Within vdW-DF-C09, ScGaAlN₃ (space group P3m1) ((0001)-plane biaxial strain: -0.75%) is found to have a volume of 9.7 Å3/atom. B4PAsSb2 (space group R3m) was studied in DFT-LDA, where its volume equals 15.0 Å3/atom.